First-principles data

crystal & symmetry & system & theory & remark & result \\
\hline
In3AlN4 & P3m1 & - & LDA & doubtful: the gap is so narrow that the bands may be inverted & m$_h$* (harmonic average over directions) 0.141 m_0 \\
YSc2Ga2N5 & R3m & on the lattice of YSc2In2N5 & LDA & - & m$_h$* (harmonic average over directions) 0.610 m_0 \\
α-NaAlO2 & R-3m & - & PBE & doubtful & m$_h$* (harmonic average over directions) 2.307 m_0 \\
cubic perovskite lead hafnate & - & - & revTPSS & - & m$_h$* (harmonic average over directions) 0.451 m_0 \\
ZrSiC$_2$ & P6$_3$mc, hexagonal & -2.25% uniaxial strain along [0001] & optB88-vdW & - & m$_h$* (harmonic average over directions) 0.736 m_0 \\
ordered In$_{0.25}$Al$_{0.75}$As$_{0.75}$Sb$_{0.25}$ & Ima2, orthorhombic & - & PBEsol & - & m$_h$* (harmonic average over directions) 0.197 m_0 \\
ordered Mg$_{0.5}$Zn$_{0.5}$O & P3m1, trigonal & - & GLLB-SC & doubtful & m$_h$* (harmonic average over directions) 0.905 m_0 \\
RbO$_3$Br & R3m, rhombohedral & - & PBE & - & m$_h$* (harmonic average over directions) 2.567 m_0 \\
MnN$_2$O$_6$ & Pa$\bar{3}$, cubic & +2% uniaxial strain along [111], other dimensions held & PBEsol & - & m$_h$* (harmonic average over directions) 3.590 m_0; maximum local spin moment 4.494 μB; energy difference ΔE with respect to the unstrained lattice 0.395 meV/atom; longitudinal stress in uniaxial tension (+) or compression (−) 1.134 GPa \\
ordered CsPbCl$_{1.5}$Br$_{1.5}$ & Cm, monoclinic & - & LDA & - & m$_h$* (harmonic average over directions) 0.190 m_0 \\
ordered Ge$_{0.25}$Si$_{0.75}$ & Cm, monoclinic & +1% uniaxial strain along [001] & GFN1-xTB (tight binding) & doubtful: the gap is so narrow that the bands may be inverted & m$_h$* (harmonic average over directions) 0.403 m_0 \\
Ba$_4$InNbO$_8$ & C2/m, monoclinic & +1% biaxial strain in the (100) plane & PBE & doubtful & m$_h$* (harmonic average over directions) 1.844 m_0 \\
Al4SeS3 & P3m1 & - & r2SCAN & - & m$_h$* (harmonic average over directions) 0.584 m_0 \\
Li$_2$SbNbO$_6$ & Amm2, orthorhombic & - & AM05 & - & m$_h$* (harmonic average over directions) 2.593 m_0 \\
InGa$_3$Al$_2$N$_6$ & Cm, monoclinic & +1% uniaxial strain along [010] & rSCAN & - & m$_h$* (harmonic average over directions) 0.556 m_0 \\
CaCdSSe & Pmm2, orthorhombic & - & LDA & - & m$_h$* (harmonic average over directions) 1.706 m_0 \\
Ag2H6SeSO10 & P1, No. 1 & on the lattice of Na2H6SeSO10 & rev-vdW-DF2 & doubtful & m$_h$* (harmonic average over directions) 3.749 m_0 \\
Ag2LiCl2Br & P3m1 & -1.5% biaxial strain in the (0001) plane & PBE & - & m$_h$* (harmonic average over directions) 0.848 m_0; energy difference ΔE with respect to the unstrained lattice 1.088 meV/atom; average in-plane stress (tensile positive) -0.546 GPa \\
CdBiSe$_2$Cl & - & two-dimensional structure & PBEsol & - & m$_h$* (harmonic average over directions) 0.383 m_0 \\
ordered W$_{0.5}$Mo$_{0.5}$SSe & P3m1, trigonal & +0.75% biaxial strain in the (0001) plane & GFN1-xTB (tight binding) & - & m$_h$* (harmonic average over directions) 0.672 m_0; energy difference ΔE with respect to the unstrained lattice 1.243 meV/atom; average in-plane stress (tensile positive) 1.413 GPa \\
Mg3ZnCd2S3Se3 & Cm & -1.5% uniaxial strain along [010] & r2SCAN & - & m$_h$* (harmonic average over directions) 0.462 m_0; energy difference ΔE with respect to the unstrained lattice 1.058 meV/atom; longitudinal stress in uniaxial tension (+) or compression (−) -0.869 GPa \\
alpha-PbO & P4/nmm & - & LDA (VWN) & - & m$_h$* (harmonic average over directions) 2.562 m_0 \\
GaBAsSb & R3m, rhombohedral & - & revPBE+D3(BJ) & - & m$_h$* (harmonic average over directions) 0.137 m_0 \\
boron nitride (BN) & Fmm2, orthorhombic & +2.4% uniaxial strain along [100] & r²SCAN+rVV10 & - & m$_h$* (harmonic average over directions) 0.931 m_0; energy difference ΔE with respect to the unstrained lattice 13.27 meV/atom; longitudinal stress in uniaxial tension (+) or compression (−) 20.01 GPa \\
HfSnGe2O8 & Cmm2 & -2.4% biaxial strain in the (010) plane & PBEsol & - & m$_h$* (harmonic average over directions) 1.634 m_0; energy difference ΔE with respect to the unstrained lattice 25.56 meV/atom; average in-plane stress (tensile positive) -16.11 GPa \\
ordered WS$_{0.5}$Se$_{1.5}$ & - & two-dimensional structure, +1% uniaxial strain in its plane, at right angles to a shortest lattice vector & r2SCAN & - & m$_h$* (harmonic average over directions) 0.413 m_0; energy difference ΔE with respect to the unstrained lattice 1.169 meV/atom; uniaxial stress as force per unit width (positive for tension) 1.247 N/m \\
Sb$_2$SSeI$_2$ & - & two-dimensional structure & r²SCAN+D3(BJ) & - & m$_h$* (harmonic average over directions) 2.560 m_0 \\
sodium plumbite (Na$_2$PbO$_2$) & C2/c, monoclinic & - & PBE & doubtful & m$_h$* (harmonic average over directions) 7.741 m_0 \\
BaSc$_2$ZrO$_6$ & P4/mmm, tetragonal & - & PBE & doubtful & m$_h$* (harmonic average over directions) 0.955 m_0 \\
ordered Hf$_{0.5}$Zr$_{0.5}$Se$_2$ & P$\bar{4}$m2, tetragonal & - & GLLB-SC & - & m$_h$* (harmonic average over directions) 0.353 m_0 \\
ZrSi5N8 & Pm & - & AM05 & - & m$_h$* (harmonic average over directions) 1.136 m_0 \\
Ba$_2$ScTaO$_6$ & Pmm2, orthorhombic & -2% biaxial strain in the (010) plane & LAK & doubtful & m$_h$* (harmonic average over directions) 1.661 m_0 \\